First-principles data

r²SCAN gives the Ba-Mg compound Ba8Mg (space group I4/mmm) an atomic volume of 60.9 Å3/atom.